{"compound": "P63/mmc Nb2AlC (0001) on top of Pnma BiF3 (010)", "method": "r²SCAN+rVV10 with HSE06 band edges", "remark": "this method failed a lab check: a barrier's change between two metals on one substrate", "electron barrier height [eV]": 0.49}